{"compound": "rhombohedral CdIr₂MgO₁₂Sr₆", "space_group": "R32, No. 155", "method": "DFT-LDA", "largest atomic spin magnetic moment [Bohr magnetons]": 0.338, "mixing enthalpy with respect to R-3c Sr₃CdIrO₆ and R-3c Sr₃MgIrO₆ [meV/atom]": 2.794}
{"compound": "orthorhombic muriate of potash", "space_group": "Immm, No. 71", "system": "neutral Cl vacancy defect (Vac_Cl), (110) biaxial strain ε = -1%, 32-atom cell, Cl-rich limit", "method": "r2SCAN meta-GGA", "defect formation enthalpy ΔH_f [eV]": 4.9}